Simulation summary

SrPt3As (space group I4mm, No. 107) by DFT-r2SCAN → calculated band gap 0.00 eV
AuMo6Te6 (space group C2/m) by r2SCAN+rVV10 → calculated band gap 0.00 eV
silver lanthanum tungstate (space group C2/m, No. 12) by DFT-r2SCAN → calculated band gap 3.25 eV
MnZn2H5 (space group Imm2, No. 44) by DFT-r2SCAN → calculated band gap 0.94 eV
SrTiSiO5 (space group C2/c, No. 15) by DFT-HSE06 → calculated band gap 4.52 eV
KTlPuBr6 (space group P-31c) by r2SCAN+U → calculated band gap 0.84 eV
ordered Zr0.5Ti0.5Se2 (space group P2/m, No. 10) by DFT-HSE06 → calculated band gap 0.41 eV
CuTiTe2 (space group P21/m) by DFT-HSE06 → calculated band gap 0.00 eV
VMoB2 (space group Pmc21, No. 26) by DFT-r2SCAN → calculated band gap 0.00 eV
Pt12Ga3Ge (space group P4/mmm, No. 123) by DFT-r2SCAN → calculated band gap 0.00 eV
Ba3B2Se6 (space group C2/m, No. 12) by DFT-HSE06 → calculated band gap 2.55 eV
(O2)SnF5 (space group C2, No. 5) by DFT-HSE06 → calculated band gap 2.86 eV